Calculated properties

| formula | symmetry | method | remark | ΔH_mix relative to SnGe3 (P3m1) and SnSi3 (P3m1) [meV atom⁻¹] |
|---|---|---|---|---|
| Sn2SiGe5 | P3m1 | PW91 | doubtful: it includes the strain energy of another functional's geometry | 5.589 |